DFT results

Formula; Symmetry; System; Functional; DOS near E_F (about ±0.2 eV) [states/eV per atom]
(110) TiTaWAl surface; P4mm, tetragonal; 11.5 Å film; HSE06; 0.486